{"compound": "Mg2Cd3S3Te2", "space_group": "R3m", "system": "(11-20) facet, 6.4 Å slab", "method": "DFT-PBEsol", "surface formation energy [J/m^2]": 0.37}
{"compound": "Ca3Ag2Zn", "space_group": "P4/mmm", "system": "(101) facet, 10.3 Å slab", "method": "PET-MAD-S 1.6 (machine-learned potential)", "surface formation energy [J/m^2]": 0.87}
{"compound": "HfNbNiSi2", "space_group": "C2/m", "system": "(010) facet, 5.7 Å slab", "method": "N12", "remark": "doubtful: it includes the strain energy of another functional's geometry", "surface formation energy [J/m^2]": 2.90}
{"compound": "SrPdTe", "space_group": "P-6m2", "system": "(11-20) facet, 4.6 Å slab", "method": "r2SCAN+SOC", "remark": "doubtful: it includes the strain energy of another functional's geometry", "surface formation energy [J/m^2]": 0.66}
{"compound": "MoRu6Al5", "space_group": "Immm", "system": "(001) facet, 12.7 Å slab", "method": "DFT (LDA)", "remark": "doubtful: it includes the strain energy of another functional's geometry", "surface formation energy [J/m^2]": 2.68}
{"compound": "MgIrAgIn", "space_group": "F-43m", "system": "(110) facet, 9.1 Å slab", "method": "DFT-r2SCAN", "surface formation energy [J/m^2]": 1.08}
{"compound": "MgHgTe2", "space_group": "Pmn2_1", "system": "(100) facet, 9.2 Å slab", "method": "SCAN+rVV10", "remark": "doubtful: it includes the strain energy of another functional's geometry", "surface formation energy [J/m^2]": 0.33}
{"compound": "TiAuAl", "space_group": "I4mm", "system": "(110) facet, 6.2 Å slab", "method": "PET-MAD-S 1.6 (machine-learned potential)", "surface formation energy [J/m^2]": 1.52}